## gas-phase dissociative ionization e⁻ + pyrazole → C3H3N2 (SMILES C1=C[N]N=C1) + H⁺ + 2 e⁻
ωB97M-V//ωB97X-D3(BJ) results
thermodynamic energy threshold E_thr at 0 K: 18.10 eV

## electron ionization of gaseous Co(SiCl3)(CO)2 with neutral loss of Co(SiCl3)(CO) to leave CO⁺ and 2 free electrons
r2SCAN-D4//ωB97X-D3(BJ) results
remark: not checked against measurements; a ground state's spin is unsure
thermodynamic energy threshold E_thr at 0 K: 15.20 eV

## dissociative electron attachment to gas-phase TiCl4 yielding TiCl3⁻ + Cl
B2GP-PLYP-D3(BJ)//ωB97X-D3(BJ) results
remark: not checked against measurements
thermodynamic energy threshold E_thr at 0 K: 2.01 eV

## the gas-phase dissociative ionization e⁻ + AlMe2(AsH3) → AlMe(AsH3) + CH3⁺ + 2 e⁻
r2SCAN-D4//ωB97X-D3(BJ) results
remark: not checked against measurements
thermodynamic energy threshold E_thr at 0 K: 12.42 eV

## gas-phase dipolar dissociation e⁻ + ScBr → Sc⁺ + Br⁻ + e⁻
r2SCAN-D4//ωB97X-D3(BJ) results
remark: not checked against measurements; a ground state's spin is unsure; an electronic state is unsure
thermodynamic energy threshold E_thr at 0 K: 7.18 eV

## ZrH⁺ + H + 2e⁻ channel in electron ionization of gaseous ZrH2
PBE0-D3(BJ)//ωB97X-D3(BJ) results
remark: not checked against measurements
thermodynamic energy threshold E_thr at 0 K: 9.52 eV

## the gas-phase dissociative ionization e⁻ + AsH2(NHMe) → AsH2 + NHMe⁺ (rearranged) + 2 e⁻
CCSD(T)//ωB97X-D3(BJ) results
remark: not checked against measurements
thermodynamic energy threshold E_thr at 0 K: 8.47 eV

## gas-phase dissociative electron attachment e⁻ + SiCpMe3 → SiMe3 + Cp⁻
r2SCAN-D4//ωB97X-D3(BJ) results
remark: not checked against measurements
thermodynamic energy threshold E_thr at 0 K: 1.27 eV

## electron-induced heterolytic dissociation Mo(CO)(NH3) → Mo(CO)⁻ + NH3⁺ in the gas phase
r2SCAN-D4//ωB97X-D3(BJ) results
remark: not checked against measurements; a ground state's spin is unsure
thermodynamic energy threshold E_thr at 0 K: 10.32 eV

## gas-phase dissociative ionization e⁻ + InMe2(NH3) → InMe(NH3)⁺ + CH3 + 2 e⁻
r2SCAN-D4//ωB97X-D3(BJ) results
remark: not checked against measurements
thermodynamic energy threshold E_thr at 0 K: 7.65 eV

## YI + I⁺ + 2e⁻ channel in the electron ionization of gas-phase YI2
ωB97M-V//ωB97X-D3(BJ) results
remark: not checked against measurements; includes a large, rough spin-orbit shift
thermodynamic energy threshold E_thr at 0 K: 13.76 eV

## gas-phase dissociative electron attachment e⁻ + n-C4H10 → CH3CHCH2CH3 + H⁻, parent molecule: butane
PBE0-D3(BJ)//ωB97X-D3(BJ) results
remark: not checked against measurements
thermodynamic energy threshold E_thr at 0 K: 3.39 eV

## gas-phase dissociative ionization e⁻ + TiMeF3 → TiMeF2⁺ + F + 2 e⁻
r2SCAN-D4//ωB97X-D3(BJ) results
remark: not checked against measurements
thermodynamic energy threshold E_thr at 0 K: 14.35 eV

## the gas-phase dissociative ionization e⁻ + SiFClBrI → SiClBrI + F⁺ + 2 e⁻
r2SCAN-D4//ωB97X-D3(BJ) results
remark: not checked against measurements
thermodynamic energy threshold E_thr at 0 K: 23.73 eV

## gas-phase dissociative ionization e⁻ + TaCl5(SMe2) → TaCl4(SMe2) + Cl⁺ + 2 e⁻
PBE0-D3(BJ)//ωB97X-D3(BJ) results
remark: not checked against measurements
thermodynamic energy threshold E_thr at 0 K: 16.58 eV

## YCl(NCO) + Cl⁺ + 2e⁻ channel in the electron ionization of gas-phase YCl2(NCO)
ωB97M-V//ωB97X-D3(BJ) results
remark: not checked against measurements
thermodynamic energy threshold E_thr at 0 K: 18.34 eV

## CF3CH2CHF + F⁺ + 2e⁻ channel in the electron ionization of gas-phase CF3CH2CHF2, parent molecule: 1,1,1,3,3-pentafluoropropane
PBE0-D3(BJ)//ωB97X-D3(BJ) results
thermodynamic energy threshold E_thr at 0 K: 22.37 eV

## TeI⁺ + I + 2e⁻ channel in electron ionization of gaseous TeI2
ωB97M-V//ωB97X-D3(BJ) results
remark: not checked against measurements
thermodynamic energy threshold E_thr at 0 K: 9.87 eV

## the gas-phase dissociative electron attachment e⁻ + GeF(NH2) → Ge(NH2) + F⁻
PBE0-D3(BJ)//ωB97X-D3(BJ) results
remark: not checked against measurements
thermodynamic energy threshold E_thr at 0 K: 2.14 eV

## the gas-phase ion-pair formation e⁻ + Fe(CO)3(NMe3) → Fe(CO)3⁻ + NMe3⁺ + e⁻
ωB97M-V//ωB97X-D3(BJ) results
remark: not checked against measurements; far from the other functionals; a ground state's spin is unsure
thermodynamic energy threshold E_thr at 0 K: 7.71 eV

## the gas-phase ion-pair formation e⁻ + FeI2 → FeI⁺ + I⁻ + e⁻
B2GP-PLYP-D3(BJ)//ωB97X-D3(BJ) results
remark: not checked against measurements
thermodynamic energy threshold E_thr at 0 K: 8.10 eV

## gas-phase dissociative ionization e⁻ + InH3(NHMe2) → InH3⁺ (as loosely held pieces) + HNMe2 + 2 e⁻
ωB97M-V//ωB97X-D3(BJ) results
remark: not checked against measurements
thermodynamic energy threshold E_thr at 0 K: 10.54 eV

## gas-phase dissociative ionization e⁻ + Mo(CO)3(CNMe) → Mo(CO)2(CNMe)⁺ + CO + 2 e⁻, CNMe: methyl isocyanide
PBE0-D3(BJ)//ωB97X-D3(BJ) results
remark: not checked against measurements; a ground state's spin is unsure
thermodynamic energy threshold E_thr at 0 K: 8.85 eV

## the gas-phase dissociative ionization e⁻ + IrCp(CO)(PH3) → Ir(CO)(PH3)⁺ + Cp + 2 e⁻
PBE0-D3(BJ)//ωB97X-D3(BJ) results
remark: not checked against measurements
thermodynamic energy threshold E_thr at 0 K: 11.49 eV

## gas-phase ion-pair formation e⁻ + Ti(OtBu) → Ti⁺ + OtBu⁻ + e⁻
PBE0-D3(BJ)//ωB97X-D3(BJ) results
remark: not checked against measurements; a ground state's spin is unsure
thermodynamic energy threshold E_thr at 0 K: 8.81 eV

## dissociative electron attachment to gas-phase AsS2 yielding AsS⁻ + S
CCSD(T)//ωB97X-D3(BJ) results
remark: not checked against measurements
thermodynamic energy threshold E_thr at 0 K: 0.93 eV

## gas-phase ion-pair formation e⁻ + AlMe2(OtBu) → AlMe2⁺ + OtBu⁻ + e⁻
ωB97M-V//ωB97X-D3(BJ) results
remark: not checked against measurements
thermodynamic energy threshold E_thr at 0 K: 9.37 eV

## dissociative electron attachment to gas-phase SiHFClBr yielding SiHClBr⁻ + F
B2GP-PLYP-D3(BJ)//ωB97X-D3(BJ) results
remark: not checked against measurements
thermodynamic energy threshold E_thr at 0 K: 4.14 eV

## gas-phase dissociative electron attachment e⁻ + SbMe → Sb + CH3⁻
PBE0-D3(BJ)//ωB97X-D3(BJ) results
remark: not checked against measurements
thermodynamic energy threshold E_thr at 0 K: 2.19 eV

## gas-phase dissociative ionization e⁻ + ZnCl2(py) → ZnCl2⁺ + pyridine + 2 e⁻, py: pyridine
r2SCAN-D4//ωB97X-D3(BJ) results
remark: not checked against measurements
thermodynamic energy threshold E_thr at 0 K: 12.38 eV

## polar dissociation of an isolated Si2H4 molecule to Si2H3⁺ and H⁻ by electron impact, parent molecule: disilene
PBE0-D3(BJ)//ωB97X-D3(BJ) results
remark: not checked against measurements
thermodynamic energy threshold E_thr at 0 K: 10.23 eV

## the gas-phase dissociative electron attachment e⁻ + Zn(CF3) → Zn + CF3⁻
r2SCAN-D4//ωB97X-D3(BJ) results
remark: not checked against measurements
thermodynamic energy threshold E_thr at 0 K: -0.75 eV